Calculated properties

Compound & Symmetry & Theory & Remark & Result \\
\hline
Ge/Si0.28125Ge0.71875 on Ge(110) & - & HSE06 + spin-orbit coupling & - & CBM of Si$_{0.28125}$Ge$_{0.71875}$ relative to Ge -0.0289 eV; VBM of Ge relative to Si$_{0.28125}$Ge$_{0.71875}$ 0.190 eV; theoretical energy gap of Ge 0.716 eV; theoretical energy gap of Si$_{0.28125}$Ge$_{0.71875}$ 0.878 eV \\
cubic Ca (111)/rhombohedral Bi$_{2}$Te$_{2}$Se (0001) interface & - & r2SCAN+rVV10 & this method failed a lab check: work of separation & W$_{sep}$ 1.42 J/m2 \\
cubic NbRuSb (110)/cubic Cu$_{3}$VS$_{4}$ (110) heterostructure & - & r2SCAN+rVV10 with HSE06 band edges & - & VBM of NbRuSb relative to Cu$_{3}$VS$_{4}$ 0.808 eV; CBM of NbRuSb relative to Cu$_{3}$VS$_{4}$ -0.201 eV \\
TiMnFe$_{4}$ intermetallic & P3m1, no. 156 & DFT-r2SCAN & - & modulus of rigidity 51 GPa; Young's modulus 131 GPa \\
vertical PtSTe/ZrSSe heterostructure of monolayers & - & r2SCAN+rVV10 & unreliable, as it has next to no gap & binding energy between the layers 15.0 meV/Å^2; interlayer distance 3.60 Å; interfacial dipole -0.299 eV \\
hexagonal TaB$_{2}$ (0001)/hexagonal Zr$_{5}$Si$_{3}$ (0001) interface & - & r2SCAN+rVV10 & - & W$_{sep}$ 4.56 J/m2; minimum interfacial distance 2.65 Å; contact potential across the interface 0.885 eV \\
face-centered cubic Au (111)/rhombohedral YOF (0001) interface & - & r2SCAN+rVV10 & - & minimum interfacial distance 2.79 Å; interfacial dipole 0.558 eV \\
P21/c As2Se3(010) on P63/mmc WSe2(0001) & - & r2SCAN+rVV10 & - & W$_{sep}$ 0.290 J/m2; minimum interfacial distance 3.33 Å; interfacial dipole 0.0397 eV \\